Calculated properties

Task: estimate the r2SCAN result for RuAsP (P2/m, monoclinic).
Answer: G 133 GPa and Young's modulus (Y) 320 GPa

Q: What does r2SCAN+rVV10 give for Sc2TeSe2 (Fddd)?
A: The G is 32 GPa and the Young's modulus (Y) is 79 GPa.

Task: estimate the r2SCAN+U+rVV10 result for perovskite ScVO3.
Answer: G 80 GPa and Young's modulus (Y) 214 GPa

Task: estimate the r2SCAN+U result for Cu5Cr2O10 (P-1, triclinic).
Answer: G 35 GPa and Young's modulus (Y) 90 GPa